First-principles data

| Formula | Space group | Method | Computed electronic band gap [eV] |
|---|---|---|---|
| PtPdSi | I-4m2 | LDA | 0.00 |